First-principles data

[HSE06 ΔSCF on r2SCAN+rVV10 geometries] hydroxylated m-HfO2(001) at a bridging OH coverage of 7.6 nm⁻², Cl atom (in AlCl2; bonded to Al) of the adsorbed product of the step O-H* + AlCl3 → O-AlCl2* + HCl, coverage 0.95 per nm² (remark: not checked against measurements; the product may have lower forms): core-level Cl 2p3/2 binding-energy shift (relative to Cl bonded to Al in gaseous AlCl3) = -2.89 eV
[DFT-LDA] wz-GaN:Ca,Si with 8.33% Ca and 8.33% Si as percentages of all cation sites, (0001) film at -2% biaxial strain, one quasi-random Ga40Ca4Si4N48 cell, lowest unconstrained path found for polarization reversal in 48 formula units (remark: not checked against measurements): switching barrier = 107.9 meV per formula unit
[LAK on r2SCAN geometries] amorphous ternary oxide containing indium and zinc in a mole ratio of 1 to 3, O atom (bonded to 4 Zn; 3.84 Å from the defect) at an O vacancy with one H 2.4 Å away (charge -1; as H on metal; the missing O was bonded to 1 In and 3 Zn; the metals nearest to the vacant site are In at 1.7 Å, Zn at 1.8 Å, Zn at 2.0 Å, Zn at 2.3 Å and In at 3.3 Å) (remark: such values missed their lab check; a learned potential made the glass; it may ionize in a larger cell; metals trap two of the electrons, and in HSE06 such forms are almost never as stable as charge +1): quadrupole coupling C_Q of ¹⁷O = 3.48 MHz
[r2SCAN on r2SCAN+rVV10 geometries] Ru(0001)-(2×2) with 0.25 ML of O in hcp sites, C atom (bonded to 3 H and C; one of 2 alike) of intact adsorbed SiH3(NEt2), coverage 0.99 per nm² (remark: at best metastable, as a reacted form is lower; the hole is probably overscreened in this small cell): Bader charge of C (with the core hole, counting its charge) = -1.13 e, adsorbate's gain of Bader electrons with the core hole (which overstates the charge transfer) = 0.31
[rev-vdW-DF2] CH3OH on Cl-precovered Mo(110) (8.9 Cl/nm²), 1.12 nm² cell (remark: this method missed its lab check on clean surfaces; it binds differently on the clean surface): change in adsorption energy from the clean surface (positive if weaker) = 0.64 eV
[HSE06 hybrid DFT] MgZn3Se4 (P-43m), Bi on Mg's site, an ordered alloy: distance from the Bi atom to its nearest neighbour, Se (charge +1) = 2.77 Å, displacement of the Bi atom from the lattice site (charge +1) = 0.00 Å, distance from the Bi atom to its nearest neighbour, Se (charge 0) = 2.77 Å, displacement of the Bi atom from the lattice site (charge 0) = 0.68 Å
[DD-r2SCAN] zinc-blende InP (F-43m), Pd on In's site, net spin 2 μB at charge +1 and 3 μB at charge 0 (remark: the same atoms are lower as another defect; the spin is unsure; from an extrapolated curve; such barriers missed their lab check, and real ones can be far lower): classical capture barrier from the configuration-coordinate curves (electron capture at charge +1) = 2.10 eV, classical capture barrier from the configuration-coordinate curves (hole capture at charge 0) = 0.02 eV
[rev-vdW-DF2] Rh(100) with adsorbed CHCCHCCO (remark: this method missed its lab check): adsorption energy (negative if bound) = -5.87 eV, formation energy (against CH4(g), H2O(g) and H2(g)) = 5.20 eV